First-principles data

- SiOₓ glass (x = 1.5, simulated as Si₄₄O₆₆), one HF molecule: PBE0-D3(BJ) on r²SCAN+rVV10 geometries (remark: not checked against measurements; the glass is a bond-switching model) energy of solution at the energetically preferred site (w.r.t. the free gas, negative means bound, median of 5 model cells) -0.48 eV
- one Co atom adsorbed on two Pd monolayers grown pseudomorphically on Mo(110): r²SCAN+rVV10 (remark: this method missed its lab check on metal adatoms; probably depends on the cell's size; the added element's arrangement is assumed) Eb of the adatom relative to the free atom (negative = bound) -4.029 eV
- m-ZrO₂, Ta–vacancy defect pair (Ta_Zr–Va_Zr), most stable configuration of each charge state: r2SCAN (remark: not checked against measurements) defect relaxation volume in charge state -3 at EF = E_VBM 3.7 Å^3, ΔV_rel (q = -3, EF = EC) 3.3 Å^3, linear strain dependence of the formation energy under in-plane biaxial tension on (001), defect charge -3, Fermi level pinned at the valence band edge -140 meV/%, ∂E_form/∂ε for [100] uniaxial loading with free lateral relaxation, tensile strain positive, charge -3, Fermi energy at the VBM -131 meV/%
- beta-Si₃N₄, Mg–Ti defect pair (Mg_Si–Ti_Si), total magnetization (μB): 1 for q = -1, 0 for q = -2: HISS (remark: such values missed their lab check) 0 K emission peak width (FWHM) for capture of a CBM electron by the -1 charge state 0.71 eV, emission FWHM at 0 K for hole capture in charge state -2 0.64 eV